Formula	Symmetry	Functional	Result	experiment
GaGe	F-43m, cubic	r2SCAN	theoretical density 5.08 g cm⁻³; E_coh 3.18 eV atom⁻¹; total density of states (TDOS) at EF 0.555 per eV per atom	-
Cs8K8Pb15TcCl48	P1	r²SCAN+rVV10	theoretical density 3.99 g cm⁻³; formation energy with respect to competing phases 51 meV atom⁻¹; E_coh 3.38 eV atom⁻¹	-
La2Pd3Ga2	Cmcm, orthorhombic	r2SCAN	theoretical density 8.24 g cm⁻³; formation energy with respect to competing phases 26 meV atom⁻¹; E_coh 4.56 eV atom⁻¹; total density of states (TDOS) at EF 0.56 per eV per atom	-
NaAg2	Fd-3m, cubic	r2SCAN	theoretical density 6.39 g cm⁻³; formation energy with respect to competing phases -43 meV atom⁻¹; E_coh 2.35 eV atom⁻¹; total density of states (TDOS) at EF 0.27 per eV per atom	-
CeMgNi4	F-43m, cubic	r2SCAN	theoretical density 7.86 g cm⁻³; formation energy with respect to competing phases -40 meV atom⁻¹; E_coh 4.38 eV atom⁻¹; total density of states (TDOS) at EF 0.28 per eV per atom	-
Ag16Ge7SiO24	P1, triclinic	HSE06	theoretical density 6.28 g cm⁻³; formation energy with respect to competing phases 12 meV atom⁻¹	-
SrP3	C2/m, monoclinic	r2SCAN	theoretical density 3.32 g cm⁻³; formation energy with respect to competing phases -29 meV atom⁻¹; E_coh 3.78 eV atom⁻¹	-
Mg2B	P-3m1, trigonal	r2SCAN	theoretical density 2.08 g cm⁻³; formation energy with respect to competing phases 22 meV atom⁻¹; E_coh 3.27 eV atom⁻¹; total density of states (TDOS) at EF 0.26 per eV per atom	-
MoCl3	P-31c	r²SCAN+U+rVV10	theoretical density 3.46 g cm⁻³; formation energy with respect to competing phases -314 meV atom⁻¹	MoCl3 (monoclinic): density = 3.74 g/cm³ (298 K)
Zn16Hf7VO32	C2/m, monoclinic	r²SCANh	theoretical density 6.80 g cm⁻³; formation energy with respect to competing phases 74 meV atom⁻¹	-
InSbSe	C2/m, monoclinic	r²SCAN+rVV10	theoretical density 5.54 g cm⁻³; formation energy with respect to competing phases 225 meV atom⁻¹; E_coh 2.93 eV atom⁻¹	-
TiNb2C	Cmmm, orthorhombic	r²SCAN+rVV10	theoretical density 6.80 g cm⁻³; formation energy with respect to competing phases 169 meV atom⁻¹; E_coh 6.91 eV atom⁻¹; total density of states (TDOS) at EF 0.59 per eV per atom	-
Zr2AuZn16	R3m	r2SCAN	theoretical density 8.39 g cm⁻³; formation energy with respect to competing phases -2 meV atom⁻¹; E_coh 2.23 eV atom⁻¹; total density of states (TDOS) at EF 0.22 per eV per atom	-
PbNd4Te3	I4/mmm, tetragonal	r2SCAN	theoretical density 7.41 g cm⁻³; formation energy with respect to competing phases -5 meV atom⁻¹; total density of states (TDOS) at EF 0.41 per eV per atom	-
Pr2Mo3O12	C2/c	HSE06	theoretical density 4.97 g cm⁻³; formation energy with respect to competing phases 19 meV atom⁻¹	Pr2Mo3O12 (phase not stated): density = 4.84 g/cm³
orthorhombic YNiO3 perovskite	-	r2SCAN	theoretical density 6.18 g cm⁻³; formation energy with respect to competing phases -52 meV atom⁻¹	-